First-principles data

With PBEsol ΔSCF on r2SCAN+rVV10 geometries, we obtain for a surface O atom (bonded to 5 Al; 2.2 Å below the adsorbate-free surface's top heavy atom) beside the adsorbed product of the step Hf(NEtMe)4 → Hf(NEtMe)3* + NEtMe* on bare alpha-Al2O3 (0001) (coverage 0.73 × 10¹⁴ cm⁻²) (remark: its lab check passed, but had no case like this; the product may have lower forms) an O 1s core-electron binding energy (CEBE) from the adsorbate-free substrate's vacuum level on a scale anchored to one measured line of 535.62 eV and an O 1s BE shift from the substrate signal of 0.15 eV. Calculations on a surface O atom (bonded to H and Si, and to Al of the adsorbate; level with the adsorbate-free surface's top heavy atom) beside intact adsorbed Al(OiPr)3 on α-cristobalite SiO2(101) surface with 4.9 single silanol groups per nm² (coverage 0.61 × 10¹⁴ cm⁻²) with HSE06 ΔSCF on r2SCAN+rVV10 geometries (remark: its lab check passed, but had no case like this) yield an O 1s core-electron binding energy (CEBE) from the adsorbate-free substrate's vacuum level on a scale anchored to one measured line of 539.85 eV and an O 1s BE shift from the substrate signal of 1.90 eV.